Simulation summary

reaction Ru(EtCp)(dmpd)* → Ru(CH3C(CH2)CHC(CH2)CH2)(EtCp)* + H* on Ru(10-15) precovered with 1.2 dmpd per nm², 1.69 nm² cell, dmpd: 2,4-dimethylpentadienyl
functional: harmonic transition-state theory on optB88-vdW//rev-vdW-DF2
remark: the same calculation in rev-vdW-DF2 missed its lab check on clean surfaces' barriers; may be too fast, as any rise to the separated fragments isn't counted
log10 of the forward rate constant in s⁻¹ at 200 °C: 5.7
log10 of the forward rate constant in s⁻¹ at 300 °C: 6.9
log10 of the forward rate constant in s⁻¹ at 400 °C: 7.7

the reaction NH* + O* → OH* + N* on Si-terminated CoSi2(111) precovered with 5.4 SiCl per nm², 1.12 nm² cell
functional: harmonic transition-state theory on r2SCAN+rVV10//rev-vdW-DF2
remark: the same calculation in rev-vdW-DF2 missed its lab check on clean surfaces' barriers; a lower minimum lies just before the saddle; only an estimate, as no saddle converged
log10 of the forward reaction rate per site in s⁻¹ at unit coverages and 200 °C: 4.9
log10 of the forward reaction rate per site in s⁻¹ at unit coverages and 300 °C: 6.6
log10 of the forward reaction rate per site in s⁻¹ at unit coverages and 400 °C: 7.7

bond scission in TiBr4* yielding TiBr3* + Br* on Al-terminated Al3Ti(110) after adsorption of an additional 17.1 Al atoms nm⁻², lateral cell area: 1.4 nm²
functional: harmonic transition-state theory on RPBE//rev-vdW-DF2
remark: DFT didn't follow the whole path; may be too fast, as any rise to the separated fragments isn't counted; the reactant is unbound in this method, so this means little
log10 of the forward rate constant in s⁻¹ at 200 °C: 10.5
log10 of the forward rate constant in s⁻¹ at 300 °C: 10.8
log10 of the forward rate constant in s⁻¹ at 400 °C: 11.0

*Hf(NH)Cl2 → *Hf(NH)Cl + *Cl on the Hf/N-terminated HfN(100) facet
functional: harmonic transition-state theory on RPBE//rev-vdW-DF2
log10 of the forward rate constant in s⁻¹ at 200 °C: 7.4
log10 of the forward rate constant in s⁻¹ at 300 °C: 8.3
log10 of the forward rate constant in s⁻¹ at 400 °C: 9.0
common logarithm of the rate constant of the back reaction in s⁻¹ per site, at 300 °C and unit coverages: 6.0

elementary step NiCl2* + B* → NiCl* + BCl* on Ni(111)
functional: harmonic transition-state theory on r2SCAN+rVV10//rev-vdW-DF2
remark: the same calculation in rev-vdW-DF2 missed its lab check on barriers; the saddle is only one stage's, and another may be higher; a lower path, on which other bonds change too, may exist; DFT didn't follow the whole path
log10 of the forward reaction rate per site in s⁻¹ at unit coverages and 200 °C: 5.8
log10 of the forward reaction rate per site in s⁻¹ at unit coverages and 300 °C: 7.0
log10 of the forward reaction rate per site in s⁻¹ at unit coverages and 400 °C: 7.8
common logarithm of the rate constant of the back reaction in s⁻¹ per site, at 300 °C and unit coverages: 5.5

the reaction SiH3CH3* → CH3* + SiH3* on Si-terminated C54-TiSi2(111) precovered with 8.8 Si per nm², 1.36 nm² cell
functional: harmonic transition-state theory on RPBE//rev-vdW-DF2
remark: the reactant is unbound in this method, so this means little
log10 of the forward rate constant in s⁻¹ at 200 °C: -7.7
log10 of the forward rate constant in s⁻¹ at 300 °C: -4.4
log10 of the forward rate constant in s⁻¹ at 400 °C: -2.0

reaction Al(hfac)I* → Al(hfac)* + I* on Al/Cu-terminated η2-CuAl(001) (axes b < c < a), hfac: hexafluoroacetylacetonate
functional: harmonic transition-state theory on RPBE//rev-vdW-DF2
log10 of the forward rate constant in s⁻¹ at 200 °C: 6.3
log10 of the forward rate constant in s⁻¹ at 300 °C: 7.4
log10 of the forward rate constant in s⁻¹ at 400 °C: 8.2
common logarithm of the rate constant of the back reaction in s⁻¹ per site, at 300 °C and unit coverages: 10.2

the reaction Al(CH3CH(CH2)CH3)(CH2CHCH2)* → Al(CH3CH(CH2)CH3)* + CH2CHCH2* on Al-terminated NiAl(100)
functional: harmonic transition-state theory on r2SCAN+rVV10//rev-vdW-DF2
remark: the same calculation in rev-vdW-DF2 missed its lab check on barriers
log10 of the forward rate constant in s⁻¹ at 200 °C: 6.5
log10 of the forward rate constant in s⁻¹ at 300 °C: 7.7
log10 of the forward rate constant in s⁻¹ at 400 °C: 8.5
common logarithm of the rate constant of the back reaction in s⁻¹ per site, at 300 °C and unit coverages: 1.2

the reaction NiI* → Ni* + I* on Ni/Si-terminated NiSi(010) (axes b < a < c)
functional: harmonic transition-state theory on RPBE//rev-vdW-DF2
log10 of the forward rate constant in s⁻¹ at 200 °C: 9.6
log10 of the forward rate constant in s⁻¹ at 300 °C: 10.1
log10 of the forward rate constant in s⁻¹ at 400 °C: 10.4
common logarithm of the rate constant of the back reaction in s⁻¹ per site, at 300 °C and unit coverages: 11.8

reaction Al(acac)(CH3)2* → Al(acac)(CH3)* + CH3* on Al/Cu-terminated θ-CuAl2(101), acac: acetylacetonate
functional: harmonic transition-state theory on optB88-vdW//rev-vdW-DF2
remark: the same calculation in rev-vdW-DF2 missed its lab check on barriers
log10 of the forward rate constant in s⁻¹ at 200 °C: 4.7
log10 of the forward rate constant in s⁻¹ at 300 °C: 6.0
log10 of the forward rate constant in s⁻¹ at 400 °C: 7.0
common logarithm of the rate constant of the back reaction in s⁻¹ per site, at 300 °C and unit coverages: 1.6
log10 γ at 300 °C, γ = reaction probability per gas-surface collision: -2.8

CH2* → CH* + H* over the clean Al-terminated D023-ZrAl3(110) surface
functional: harmonic transition-state theory on rev-vdW-DF2
remark: this method missed its lab check on barriers
log10 of the forward rate constant in s⁻¹ at 200 °C: 2.0
log10 of the forward rate constant in s⁻¹ at 300 °C: 4.0
log10 of the forward rate constant in s⁻¹ at 400 °C: 5.3
common logarithm of the rate constant of the back reaction in s⁻¹ per site, at 300 °C and unit coverages: 6.1

decomposition of surface-bound CH3CH2I to surface-bound C2H5 and I on Mo(110) with 4.5 coadsorbed N(CH3)2 per nm², lateral cell area: 1.12 nm²
functional: harmonic transition-state theory on RPBE//rev-vdW-DF2
remark: the program warned about an electronic state; the layer rearranges into a higher form than its reference, and a lower one may exist; the barrier may be too low, as DFT didn't follow the whole path; the reactant is unbound in this method, so this means little
log10 of the forward rate constant in s⁻¹ at 200 °C: 12.9
log10 of the forward rate constant in s⁻¹ at 300 °C: 13.0
log10 of the forward rate constant in s⁻¹ at 400 °C: 13.0

AlH3Cl* → AlH2Cl* + H* on the Al-terminated Ni2Al3(10-11) surface
functional: harmonic transition-state theory on r2SCAN+rVV10//rev-vdW-DF2
remark: the same calculation in rev-vdW-DF2 missed its lab check on barriers
log10 of the forward rate constant in s⁻¹ at 200 °C: 8.3
log10 of the forward rate constant in s⁻¹ at 300 °C: 9.3
log10 of the forward rate constant in s⁻¹ at 400 °C: 10.0
common logarithm of the rate constant of the back reaction in s⁻¹ per site, at 300 °C and unit coverages: 9.4

NH3* + F* → NH2* + HF* on the Si-terminated (021) surface of ZrSi2, indexed with axes c < a < b
functional: harmonic transition-state theory on rev-vdW-DF2
remark: this method missed its lab check on barriers
log10 of the forward reaction rate per site in s⁻¹ at unit coverages and 200 °C: 2.4
log10 of the forward reaction rate per site in s⁻¹ at unit coverages and 300 °C: 4.2
log10 of the forward reaction rate per site in s⁻¹ at unit coverages and 400 °C: 5.4
common logarithm of the rate constant of the back reaction in s⁻¹ per site, at 300 °C and unit coverages: 7.8

reaction Co(Me-amd)2* → Co(Me-amd)* + Me-amd* on Co/Si-terminated CoSi(100) precovered with 6.4 Cl per nm², 1.56 nm² cell, Me-amd: N,N'-dimethylacetamidinate
functional: harmonic transition-state theory on optB88-vdW//rev-vdW-DF2
remark: the same calculation in rev-vdW-DF2 missed its lab check on clean surfaces' barriers; the barrier may be far too high, as the path may not begin at the reactant's lowest pose; no saddle, and the path may rise further; may be too fast, as any rise to the separated fragments isn't counted; DFT didn't follow the whole path
log10 of the forward rate constant in s⁻¹ at 200 °C: 7.2
log10 of the forward rate constant in s⁻¹ at 300 °C: 8.2
log10 of the forward rate constant in s⁻¹ at 400 °C: 9.0
common logarithm of the reaction probability per surface collision from the gas phase at 300 °C, layer blocking not included: 0.0

elementary step NbF5(ads) + H(ads) → NbF4(ads) + HF(ads) on Si-terminated NbSi2(10-12) at a precoverage of 9.8 H nm⁻², lateral cell area: 1.53 nm²
functional: harmonic transition-state theory on r2SCAN+rVV10//rev-vdW-DF2
remark: the same calculation in rev-vdW-DF2 missed its lab check on clean surfaces' barriers; it may split as it lands; the surface itself rearranges; the layer rearranges into a higher form than its reference, and a lower one may exist; the barrier may be too low, as DFT didn't follow the whole path; DFT didn't follow the whole path; may be too fast, as any rise to the separated fragments isn't counted
log10 of the forward reaction rate per site in s⁻¹ at unit coverages and 200 °C: -8.2
log10 of the forward reaction rate per site in s⁻¹ at unit coverages and 300 °C: -4.4
log10 of the forward reaction rate per site in s⁻¹ at unit coverages and 400 °C: -1.8

the reaction CH2* → CH* + H* on Rh(100)
functional: harmonic transition-state theory on optB88-vdW//rev-vdW-DF2
remark: the same calculation in rev-vdW-DF2 missed its lab check on barriers
log10 of the forward rate constant in s⁻¹ at 200 °C: 12.9
log10 of the forward rate constant in s⁻¹ at 300 °C: 12.9
log10 of the forward rate constant in s⁻¹ at 400 °C: 12.9
common logarithm of the rate constant of the back reaction in s⁻¹ per site, at 300 °C and unit coverages: 5.8

surface reaction IrCl(CO)3(ads) + B(ads) → Ir(CO)3(ads) + BCl(ads) on Ir(111) bearing 21.3 preadsorbed B per nm², lateral cell area: 1.03 nm²
functional: harmonic transition-state theory on RPBE//rev-vdW-DF2
remark: the surface itself rearranges; an adsorbed state may be short-lived; the search may have missed a lower arrangement of the layer; may be too fast, as any rise to the separated fragments isn't counted
log10 of the forward reaction rate per site in s⁻¹ at unit coverages and 200 °C: 6.8
log10 of the forward reaction rate per site in s⁻¹ at unit coverages and 300 °C: 8.2
log10 of the forward reaction rate per site in s⁻¹ at unit coverages and 400 °C: 9.2

reaction RuH2(PF3)4* → RuH2(PF3)3* + PF3* on Al-terminated RuAl(100) precovered with 4.3 C2H5 per nm², lateral cell area: 1.61 nm²
functional: harmonic transition-state theory on rev-vdW-DF2
remark: this method missed its lab check on clean surfaces' barriers; an adsorbed state may be short-lived; only a state on top of the layer, and a chemisorbed one may have been missed; the barrier may be too high, as the path starts above the reactants' lowest state; may be too fast, as any rise to the separated fragments isn't counted
log10 of the forward rate constant in s⁻¹ at 200 °C: -2.8
log10 of the forward rate constant in s⁻¹ at 300 °C: -0.1
log10 of the forward rate constant in s⁻¹ at 400 °C: 1.7

elementary step Si3H8(ads) + Br(ads) → SiH3SiH2SiH2(ads) + HBr(ads) on tetragonal MoSi2(110) (Mo/Si termination)
functional: harmonic transition-state theory on optB88-vdW//rev-vdW-DF2
remark: the same calculation in rev-vdW-DF2 missed its lab check on barriers; an adsorbate has partly split
log10 of the forward reaction rate per site in s⁻¹ at unit coverages and 200 °C: 1.1
log10 of the forward reaction rate per site in s⁻¹ at unit coverages and 300 °C: 3.2
log10 of the forward reaction rate per site in s⁻¹ at unit coverages and 400 °C: 4.7

reaction CH3* → CH2* + H* on Si-terminated Mo3Si(110) precovered with 7.4 CH3 per nm², lateral cell area: 1.35 nm²
functional: harmonic transition-state theory on r2SCAN+rVV10//rev-vdW-DF2
remark: the same calculation in rev-vdW-DF2 missed its lab check on clean surfaces' barriers; the layer has a lower arrangement that the search missed; the barrier may be too high, as the path starts above the reactants' lowest state
log10 of the forward rate constant in s⁻¹ at 200 °C: 2.8
log10 of the forward rate constant in s⁻¹ at 300 °C: 4.6
log10 of the forward rate constant in s⁻¹ at 400 °C: 5.9

reaction MoH2Cp2* + H* → MoHCp2* + H2* on Mo/N-terminated β-Mo2N(001)
functional: harmonic transition-state theory on optB88-vdW//rev-vdW-DF2
remark: the same calculation in rev-vdW-DF2 missed its lab check on barriers; an adsorbate's ring lies on the surface, and has nearly left its metal; only an estimate, as no saddle converged
log10 of the forward reaction rate per site in s⁻¹ at unit coverages and 200 °C: -12.4
log10 of the forward reaction rate per site in s⁻¹ at unit coverages and 300 °C: -7.9
log10 of the forward reaction rate per site in s⁻¹ at unit coverages and 400 °C: -4.8
common logarithm of the rate constant of the back reaction in s⁻¹ per site, at 300 °C and unit coverages: -3.1

bond scission in Ta(CH3O)4(NH2)* to give Ta(CH3O)4* and NH2* on the N-terminated ε-TaN(10-11) slab
functional: harmonic transition-state theory on optB88-vdW//rev-vdW-DF2
remark: the same calculation in rev-vdW-DF2 missed its lab check on barriers; a bond is so stretched that an adsorbate may be little more than its pieces
log10 of the forward rate constant in s⁻¹ at 200 °C: 7.0
log10 of the forward rate constant in s⁻¹ at 300 °C: 8.1
log10 of the forward rate constant in s⁻¹ at 400 °C: 8.9

MoOBr3* → MoOBr2* + Br* on the Si-terminated Mo5Si3(110) surface
functional: harmonic transition-state theory on r2SCAN+rVV10//rev-vdW-DF2
remark: the same calculation in rev-vdW-DF2 missed its lab check on barriers; the barrier may be too low, as DFT didn't follow the whole path
log10 of the forward rate constant in s⁻¹ at 200 °C: 9.9
log10 of the forward rate constant in s⁻¹ at 300 °C: 10.3
log10 of the forward rate constant in s⁻¹ at 400 °C: 10.6
common logarithm of the rate constant of the back reaction in s⁻¹ per site, at 300 °C and unit coverages: 2.2

reaction RhCl(CO)2* + Al* → Rh(CO)2* + AlCl* on Al/Rh-terminated RhAl(110) precovered with 15.8 Al per nm², lateral cell area: 1.01 nm²
functional: harmonic transition-state theory on optB88-vdW//rev-vdW-DF2
remark: the same calculation in rev-vdW-DF2 missed its lab check on clean surfaces' barriers; the surface itself rearranges; a bond is so stretched that an adsorbate may be little more than its pieces; an adsorbed state may be short-lived; it may split as it lands; no saddle, as the path falls straight to the products; may be too fast, as any rise to the separated fragments isn't counted
log10 of the forward reaction rate per site in s⁻¹ at unit coverages and 200 °C: 13.0
log10 of the forward reaction rate per site in s⁻¹ at unit coverages and 300 °C: 13.1
log10 of the forward reaction rate per site in s⁻¹ at unit coverages and 400 °C: 13.1

reaction Ti(CH3)Cl3* → TiCl3* + CH3* on Al-terminated γ-TiAl(110) precovered with 8.8 H per nm², lateral cell area: 1.37 nm²
functional: harmonic transition-state theory on r2SCAN+rVV10//rev-vdW-DF2
remark: the same calculation in rev-vdW-DF2 missed its lab check on clean surfaces' barriers; the energy of spin polarization is rev-vdW-DF2's; the slab's lower magnetic state isn't used; may be too fast, as any rise to the separated fragments isn't counted
log10 of the forward rate constant in s⁻¹ at 200 °C: 4.2
log10 of the forward rate constant in s⁻¹ at 300 °C: 5.9
log10 of the forward rate constant in s⁻¹ at 400 °C: 7.1
common logarithm of the reaction probability per surface collision from the gas phase at 300 °C, layer blocking not included: 0.0

reaction AlH3(N(CH3)3)* → AlH2(N(CH3)3)* + H* on Al/Co-terminated CoAl(110) precovered with 3.3 PF3 per nm², lateral cell area: 0.91 nm²
functional: harmonic transition-state theory on optB88-vdW//rev-vdW-DF2
remark: the same calculation in rev-vdW-DF2 missed its lab check on clean surfaces' barriers; may be too fast, as any rise to the separated fragments isn't counted
log10 of the forward rate constant in s⁻¹ at 200 °C: 12.9
log10 of the forward rate constant in s⁻¹ at 300 °C: 13.0
log10 of the forward rate constant in s⁻¹ at 400 °C: 13.0
common logarithm of the reaction probability per surface collision from the gas phase at 300 °C, layer blocking not included: 0.0

SiH2Cl2* → SiHCl2* + H* on Si-terminated PtSi(011) (b < a < c) with 5.1 F nm⁻² preadsorbed, lateral cell area: 1.58 nm²
functional: harmonic transition-state theory on r2SCAN+rVV10//rev-vdW-DF2
remark: the same calculation in rev-vdW-DF2 missed its lab check on clean surfaces' barriers
log10 of the forward rate constant in s⁻¹ at 200 °C: 7.0
log10 of the forward rate constant in s⁻¹ at 300 °C: 7.7
log10 of the forward rate constant in s⁻¹ at 400 °C: 8.3
common logarithm of the rate constant of the back reaction in s⁻¹ per site, at 300 °C and unit coverages: 7.8